r2SCAN+rVV10 predicts that the reaction PH3(g) + Cl* → PH2* + HCl(g) (exchange with a surface group; the two bonds swap partners) at a surface Ge atom on Ge(110)-Cl surface (surface supercell of 1.36 nm²) (remark: includes the strain of a crowded layer) has a length of the new P-Ge bond in the product of 2.34 Å.